Calculated properties

HSE06 hybrid DFT predicts that the O 1s level in Y$_{2}$BiO$_{2}$ in I4/mmm has a binding energy relative to the Fermi level of 529.30 eV.
HSE06 hybrid DFT predicts that C6H6AgClO4 in Cmcm, #63 has an optical dielectric constant of 2.98, a refractive index n of 1.73, a birefringence Δn of 0.161, an electronic zero-frequency reflectivity R(0) of 0.071 and an electronic dipole polarizability of 16.8 Å³ per formula unit.
r2SCAN meta-GGA predicts that La3Sc5O12 in Ia-3d (at 600 K) has a size of cubic forces relative to harmonic forces in per cent for classical thermal motion of 21, a 100 × τ$_{4ph}$⁻¹/τ$_{total}$⁻¹ for heat-carrying modes of 8 and a 100 × κ$_{C}$/(κ$_{P}$ + κ$_{C}$) of 42.
r2SCAN meta-GGA gives CaIn$_{2}$SnO$_{6}$ in R3 (remark: signs depend on the cell's orientation) an ionic contribution to the Pockels coefficient r$_{33}$ of -1.00 pm/V, an ionic contribution to the Pockels coefficient r$_{13}$ of -0.59 pm/V, an ionic contribution to the Pockels coefficient r$_{11}$ of -0.14 pm/V, an ionic contribution to the Pockels coefficient r$_{51}$ of 0.13 pm/V, an ionic contribution to the Pockels coefficient r$_{41}$ of 0.02 pm/V and an ionic contribution to the Pockels coefficient r$_{22}$ of 0.05 pm/V.
r2SCAN meta-GGA gives Ba$_{2}$Cu$_{2}$Cd$_{2}$S$_{5}$ in C2/m a root-mean-square displacement of Ba along one axis at 0 K of 0.041 Å, a root-mean-square displacement of Cu along one axis at 0 K of 0.056 Å, a root-mean-square displacement of Cd along one axis at 0 K of 0.046 Å and a root-mean-square displacement of S along one axis at 0 K of 0.055 Å.
r2SCAN+rVV10 gives Ag$_{2}$In$_{2}$TeSe$_{3}$ in C2 a highest phonon frequency ω$_{max}$ of 223 1/cm, a highest longitudinal-optic mode frequency at the Brillouin zone centre of 223 1/cm, a mean vibrational frequency of 117 1/cm, a Debye temp. (from avg. phonon frequency) of 225 K, a largest phonon band gap of 15 1/cm and a zero-point energy of 21.8 meV atom⁻¹.
r2SCAN+U+rVV10 gives cesium nickel bromide (CsNiBr$_{3}$) in P6$_{3}$/mmc a vibrational free energy at 50 K of 18 meV atom⁻¹, a vibrational free energy at 100 K of 10 meV atom⁻¹, a vibrational free energy at 200 K of -20 meV atom⁻¹, a vibrational free energy at 298 K of -62 meV atom⁻¹, a vibrational free energy at 600 K of -234 meV atom⁻¹ and a vibrational free energy at 1000 K of -522 meV atom⁻¹.
r2SCAN+rVV10 gives Ag$_{3}$NbTe$_{2}$Se$_{2}$ in Cmm2 an rms displacement of Ag along the a axis at 298 K of 0.166 Å, an RMS atomic displacement (Ag, b axis, 298 K) of 0.169 Å, an rms displacement of Ag along c at 298 K of 0.171 Å, an rms displacement of Nb along the a axis at 298 K of 0.107 Å, an RMS atomic displacement (Nb, b axis, 298 K) of 0.108 Å and an rms displacement of Nb along c at 298 K of 0.111 Å.
r2SCAN meta-GGA predicts that Y$_{3}$CuSiS$_{7}$ in P6$_{3}$ has a centre wavenumber of the strongest Raman band of 401 1/cm, a percent of the area under the Raman spectrum due to the strongest band of 30, a Raman scattering efficiency S of the strongest mode of 450 ×10⁻⁹ per cm per sr, a total Raman scattering efficiency S of 1500 ×10⁻⁹ per cm per sr and a Tr(ε$_{∞}$)/3 of 6.84.
HSE06 + spin-orbit coupling predicts that holes in the valence band of LiAgV$_{2}$O$_{4}$F$_{4}$ in P2/c (remark: The holes are so heavy that they may hop rather than move in bands, which the calculation assumes) has a Seebeck coefficient (1e+18 cm⁻³ doping, 600 K) of 875 μV/K, a Seebeck coefficient (1e+19 cm⁻³ doping, 600 K) of 676 μV/K, a Seebeck coefficient (1e+20 cm⁻³ doping, 600 K) of 478 μV/K and a Seebeck coefficient (1e+21 cm⁻³ doping, 600 K) of 281 μV/K.
r2SCAN meta-GGA gives selenium disulfide (SeS$_{2}$) in C2 a Kurtz–Perry effective second-harmonic generation coefficient d$_{KP}$ of 46.3 pm/V, a maximum second-order NLO coefficient d for co-polarized fundamental and SH waves of 95.6 pm/V and a Miller's delta of 0.274 pm/V.
r2SCAN meta-GGA predicts that CaCu$_{2}$O$_{2}$ in I4$_{1}$/amd has a maximum polar LO phonon wavenumber of 686 1/cm.